| compound | symmetry | system | theory | E_vac − E_VBM [eV] |
|---|---|---|---|---|
| Ge3C | R3m | (11-20) surface, 7.3 Å film | r2SCAN | 4.42 |